First-principles data

Bi1 Sb5 Te8 in Immm, orthorhombic
functional: r²SCAN
remark: doubtful: the k-mesh, or the interpolation on it, may be too coarse
cell parameter a: 8.769 Å
lattice constant b: 8.865 Å
unit-cell parameter c: 12.26 Å

TaMnTe2 in P21/c, sheet, 1 layer
functional: rVV10
total magnetic moment per atom: 0.2 μB per atom

Hg1 Pb5 Se6 in C2/m, monoclinic
functional: GGA-PBEsol
ΔH_f: -0.4 eV atom⁻¹

Au1 Cu4 Zr1 in F-43m, cubic, neutral V_Cu, 24-atom supercell, elemental reference states
functional: PET-OMAD-S (machine-learned potential)
E_f: 1.0 eV

N7 Sc4 Y3 in Imm2, orthorhombic, Si_N (site 3 of 7), 1-in-14 replacement
functional: DFT-LDA
remark: doubtful
M_tot per cell: 0.210 μ_B
maximum local spin moment: 0.034 μ_B

VAl5 in P6322, (10-10) surface, 12.6 Å film
functional: r²SCAN+D3(BJ)
remark: doubtful
average DOS within approximately ±0.2 eV of the Fermi level: 0.391 states/eV per atom
spin polarization near the Fermi level: -4.31 %
maximum local spin moment: 2.490 μ_B

(100) Al3 Cu7 surface in C2/m, monoclinic, slab thickness = 12.8 Å
functional: HISS
average DOS within approximately ±0.2 eV of the Fermi level: 0.257 states/eV per atom

YZnSbO in P4/nmm, neutral Y vacancy, 32-atom cell
functional: r²SCAN
mean outward relaxation of the nearest neighbours around the defect: 0.221 Å
largest displacement of a host atom: 0.221 Å

Cl3 Hg8 I1 N4 in P-3m1, trigonal
functional: DD-RSH-CAM
calculated energy gap: 2.6 eV

Mo4 Nb3 W4 in C2/m, monoclinic
functional: PET-OMat-S (machine-learned potential)
remark: without LO-TO splitting
highest phonon wavenumber at q = 0 (without LO–TO splitting): 249 cm^-1

(101) scheelite-type SmVO4 surface, slab thickness = 9.3 Å
functional: PET-OMat-S (machine-learned potential)
specific surface energy: 0.8 J/m²

(10-11) Al2 Ba1 O8 Ti2 surface in P-3, trigonal, slab thickness = 12.3 Å
functional: r²SCAN
IP: 6.7 eV

La1 Mg1 N1 O1 in Pca2_1, orthorhombic, Sb_Mg, 1-in-8 replacement
functional: GGA-PBEsol
remark: doubtful
M_tot per cell: 0.329 μ_B
maximum local spin moment: 0.018 μ_B

As5 In7 Sb2 in Immm, orthorhombic, neutral V_Sb, 28-atom supercell, elemental reference states
functional: GGA-PBEsol
E_f: 0.3 eV

Sc2IrCuAl4 in Pm
functional: GGA-PBEsol
average DOS within approximately ±0.4 eV of the Fermi level: 0.446 states/eV per atom

(110) Ag1 F6 Ni1 Rb2 surface in Fm-3m, cubic, slab thickness = 11.9 Å
functional: GGA-PBEsol
total magnetic moment per atom: 0.1 μB per atom